Compound & Symmetry & System & Functional & Remark & Theoretical energy gap [eV] \\
\hline
fluorine & C2/m & - & DD-PBE0 & - & 11.79 \\
Cs$_2$Rb$_2$Mg$_4$Sb$_3$As & I4mm & same cell size and shape as Cs$_2$K$_2$Mg$_4$Sb$_3$As & HISS & - & 1.86 \\
Ba2Sr2Sb2O & I4/mmm & - & N12 & - & 0.34 \\
ordered Mg$_{1.5}$Zn$_{0.5}$Cu & Cmmm & - & WC & - & 0.00 \\
Nb2SSeTe2 & P3m1, trigonal & biaxially strained by -0.5% in the (0001) plane & HSE06 & - & 0.00 \\
La2ScAlO6 & C2/m & - & GW (G0W0 from r2SCAN) & - & 5.63 \\
In$_4$Al$_2$P$_5$As & P3m1 & biaxially strained by +1.6% in the (0001) plane, cell otherwise fixed & HSE06 & - & 1.46 \\
Zn$_4$Sn$_4$PNAs$_6$ & P1 & - & BEEF-vdW & - & 0.00 \\
Ru$_2$Co$_4$Ni & R3m & - & r2SCAN & - & 0.00 \\
SnSi$_2$ & Pmna & [010] axis strained by +3%, remaining dimensions unchanged & HSE06 & - & 0.00 \\
MgCd$_2$Te$_3$ & Cm & ordered, space group Imm2 & HSE06 & - & 2.07 \\
C12H8Br2AuN4 & P-1 & - & r2SCAN+D3(BJ) & doubtful: a missing or small moment may come from starting with too little spin, or none & 0.00 \\